First-principles data

formula & space group & functional & shortest Ti–O distance [Å] & shortest Pu–O distance [Å] & shortest Pb–O distance [Å] \\
\hline
PbPuTiO6 & P-31c & r²SCAN & 1.97 & 2.06 & 2.56 \\